DFT results

formula; symmetry; system; method; minimum P-Si distance [Å]; minimum P-Ta distance [Å]; off-centre distance of phosphorus from the closest ideal silicon site (vacated) [Å]
TaSi2; P6222; P migration by the interstitial mechanism, on the way P takes a site of Si and pushes that atom out, at the highest saddle for diffusion along [001], P next to 4 Si and 5 Ta, host Si displaced off the lattice sites; r²SCAN; 2.26; 2.53; 0.29